Simulation summary

TiN(111) capped by 1 ML O in the next-layer N positions, with one in three O bearing H, WCl5 adsorbed, supercell area 0.93 nm², p_gas = 10 Pa; transition-state theory on r2SCAN+rVV10 (remark: not checked against measurements; crowded by its periodic images; includes a surface proton's move; the adsorbed molecule is an ion); log10(equilibrium coverage) of the molecularly adsorbed species at 250 °C, as a fraction of sites and with reactions neglected -0.1